First-principles data

DFT (r2SCAN) predicts that VWSi4 (space group C2/m, #12) (+3% uniaxial strain along [010], other dimensions held) (remark: doubtful) has an energy relative to the unstrained cell of 11.85 meV/atom.
MACE-MPA-0 (machine-learned potential) predicts that SrCaAl4Si4 (space group P2/m, #10) (-1% biaxial strain in the (001) plane) has an energy relative to the unstrained cell of 1.560 meV/atom and a mean in-plane stress, positive in tension of -1.158 GPa.
SevenNet-l3i5 (machine-learned potential) gives KLaRu2O6 (space group P4/mmm) (-2% biaxial strain in the (100) plane) an energy relative to the unstrained cell of 9.868 meV/atom and a mean in-plane stress, positive in tension of -6.237 GPa.
DFT-PBEsol predicts that Na3Bi2 (space group C2/c, #15) (-2.4% uniaxial strain along [100]) has an energy relative to the unstrained cell of 1.629 meV/atom and a uniaxial stress, positive in tension of -0.660 GPa.